Calculated properties

Within rev-vdW-DF2, Na2BaMgPNO8 (P3, trigonal) (+2.4% uniaxial deformation along [11-20]) (remark: doubtful) is found to have a hole effective mass mh* harmonically averaged over directions of 3.402 m₀.